When Si2N2O (Cmc21, No. 36) (sinoite structure, axes c < b < a, in tension along [001], other stresses relaxed) is calculated with PBEsol (remark: the same calculation in r2SCAN missed its lab check), the ideal tensile strength (first maximum of the true stress) is 46.6 GPa.
When BAs (F-43m, No. 216) (in tension along [211], other stresses relaxed) is calculated with RPBE (remark: the same calculation in r2SCAN missed its lab check), the ideal tensile strength (first maximum of the true stress) is 26.1 GPa.
We ran RPBE on an ordered alloy with Si on 1 of 16 Ge sites in Ge (Fd-3m) (neutral Ge15Si cell of symmetry R3m, in tension along [111], other stresses relaxed) (remark: not checked against measurements; earlier instabilities weren't tested) and found that its ideal tensile strength (first maximum of the true stress) is 11.3 GPa, its engineering strain at the peak of the tensile stress–strain curve is 17.5 % and its Δσ_ideal/σ_ideal(pure host) is 3.7 %.
When BeCu (Pm-3m, No. 221) (in tension along [110], other stresses relaxed) is calculated with PBEsol (remark: the same calculation in r2SCAN missed its lab check; in r2SCAN an instability sets in before the peak), the ideal tensile strength (first maximum of the true stress) is 30.8 GPa.